Simulation summary

With PET-OMAD-S (machine-learned potential), we obtain for a neutral C interstitial (C_i) in monoclinic Y6Si2PTe3 (C2/m, monoclinic) (36-atom cell, μi = μi(pure element)) a formation energy of 2.21 eV.

Calculations on a neutral Ir vacancy in VIrO5 (C2/c) (28-atom cell, from the pure elements) with vdW-DF (remark: doubtful: it includes the strain energy of another functional's geometry) yield a formation energy of 5.05 eV.

With LAK, we obtain for a neutral Pt-on-Sb antisite in LiMgPtSb (F-43m) (32-atom cell, from the pure elements) (remark: doubtful: it includes the strain energy of another functional's geometry) a formation energy of -0.64 eV.

Calculations on a neutral Si-site vacancy (V_Si) (next to 1 Ge and 3 Sn) in trigonal ordered Si0.5Ge0.25Sn0.25 (P-3m1, trigonal) (32-atom cell, μi = μi(pure element)) with LDA (remark: doubtful: it includes the strain energy of another functional's geometry) yield a formation energy of 1.73 eV.

Calculations on a neutral Ni-site vacancy (V_Ni) (next to 3 Mo, 2 Ni and 5 Si) in orthorhombic MoNi2Si3 (Pmc21, orthorhombic) (24-atom cell, μi = μi(pure element)) with r2SCAN yield a formation energy of 2.08 eV.

With r2SCAN, we obtain for a neutral Cu-site vacancy (V_Cu) in rhombohedral Au2CuZn4 (R-3m, rhombohedral) (28-atom cell, μi = μi(pure element)) a formation energy of 0.24 eV.

Calculations on a neutral Xe interstitial in Ca2IrAgC (P4/mmm) (30-atom cell, from the pure elements) with r2SCAN+SOC (remark: doubtful: it includes the strain energy of another functional's geometry) yield a formation energy of 4.65 eV.

With r2SCAN, we obtain for a neutral O-site vacancy (V_O) (site 5 of 5) in orthorhombic ordered Sr0.75Ca0.25FeO3 (Amm2, orthorhombic) (40-atom cell, μi = μi(pure element)) a formation energy of 1.74 eV.

With r2SCAN, we obtain for a neutral Au vacancy in Au3InSnBi (R3) (24-atom cell, from the pure elements) (remark: doubtful: it includes the strain energy of another functional's geometry) a formation energy of 0.31 eV.

Calculations on neutral As on the Cr site (As_Cr) in rhombohedral Cu2Cr3AsS8 (R-3m, rhombohedral) (28-atom cell, μi = μi(pure element)) with SevenNet-l3i5 (machine-learned potential) yield a formation energy of 2.10 eV.

With r2SCAN, we obtain for a neutral Se vacancy (site 2 of 6) in Na2In2GeSe6 (Cc) (44-atom cell, from the pure elements) a formation energy of 1.33 eV.

With PET-OMat-S (machine-learned potential), we obtain for a neutral Cu vacancy (7-fold site) in AgCu8Se6 (R-3) (30-atom cell, from the pure elements) a formation energy of 0.09 eV.

Calculations on neutral P on the Te site (P_Te) (site 2 of 2) in monoclinic Y4SnPTe2 (P2/m, monoclinic) (32-atom cell, μi = μi(pure element)) with PBEsol yield a formation energy of -0.27 eV.

With PET-OMat-S (machine-learned potential), we obtain for a neutral S-site vacancy (V_S) (site 1 of 2) in a sheet of ordered PtS0.5Se1.5 (36-atom cell, μi = μi(pure element)) a formation energy of 1.68 eV.

Calculations on neutral Ni on the Cu site (Ni_Cu) (next to 12 Cu and 1 Ni) in tetragonal NiAg2Cu4 (I4mm, tetragonal) (35-atom cell, μi = μi(pure element)) with HSE06 (remark: doubtful: it includes the strain energy of another functional's geometry) yield a formation energy of 0.24 eV.

With AM05, we obtain for a neutral Al-site vacancy (V_Al) (site 3 of 6) in orthorhombic Ru3CuAl6 (Amm2, orthorhombic) (30-atom cell, μi = μi(pure element)) (remark: doubtful: it includes the strain energy of another functional's geometry) a formation energy of 2.48 eV.